First-principles data

According to r2SCAN with HSE06 band edges, substitutional Mg on the In site in InLa3O6 [No. 36] has a transition level above valence band (+1/0) of 0.47 eV, a transition level below conduction band (+1/0) of 3.81 eV, a transition level above valence band (0/-1) of 0.92 eV and a transition level below conduction band (0/-1) of 3.36 eV. According to hybrid DFT (HSE06), the Ca vacancy in MgCaBaSbP [No. 36] (remark: further charges may be stable) has a transition level above valence band (+2/-2) of 0.21 eV and a transition level below conduction band (+2/-2) of 1.09 eV. According to r2SCAN+rVV10 with HSE06 band edges, substitutional Li on the Ca site in MgCa2As2 [No. 36] (Wyckoff site 4a, x = 0, y = 0.03, z = 0) has a transition level above valence band (0/-1) of 0.04 eV and a transition level below conduction band (0/-1) of 1.86 eV. At the r2SCAN+rVV10 with HSE06 band edges level, the Sr vacancy in AlYSr2Te5 [No. 36] (Wyckoff site 4a, x = 0, y = 0.12, z = 0) (remark: further charges may be stable) shows a transition level above valence band (+2/0) of 0.18 eV, a transition level below conduction band (+2/0) of 1.59 eV, a transition level above valence band (-1/-2) of 0.62 eV and a transition level below conduction band (-1/-2) of 1.14 eV.